Calculated properties

amorphous phase of TiO2, reaction Ti-O + NH3 → Ti-NH2 + H-O of one molecule with one Ti-O bond, at one 2.02 Å bond picked as typical, with the attacked Ti bonded to 6 O, and the leaving O to 3 Ti at angles of 109° and 129° to the bond; rev-vdW-DF2 on r²SCAN+rVV10 geometries (remark: the same calculation in r2SCAN+rVV10 missed its lab check on reaction energies; a learned potential made the glass; other bonds change too; the search is unsure in glasses with a metal; the attacked bond doesn't fully break); energy change on reaction, starting from the free gas and the gas-free glass (negative when favoured): 1.51 eV
wz-CoO(0001) with 5.7 bridging OH nm⁻², as a model of the native oxide on cobalt, reaction O-H* + HfCp(OMe)3 → O-Hf(C5H5)(OMe)2* + MeOH (HfCp(OMe)3 = (cyclopentadienyl)trimethoxohafnium), 1.40 nm² cell; r²SCAN+rVV10 (remark: not checked against measurements); reaction energy to the adsorbed products, relative to the separated reactants: -1.99 eV; net reaction energy with reactants and products at infinite separation: -1.22 eV; E_des of the gaseous product: 0.77 eV
reaction MoO2(acac)2* + O* → MoO2(CH3C(O)CHC(CH2)O)(acac)* + OH* on Mo(321), acac: acetylacetonate; r²SCAN+rVV10//rev-vdW-DF2 (remark: this method puts whole depositions too far uphill); reaction energy relative to isolated adsorbed species, without coadsorbate interactions: -1.22 eV
bond scission in Ta(NH)Br2* to give TaBr2* and NH* on the N-terminated ε-TaN(10-11) slab; r²SCAN+rVV10//rev-vdW-DF2 (remark: this method puts whole depositions too far uphill); reaction energy relative to isolated adsorbed species, without coadsorbate interactions: 0.59 eV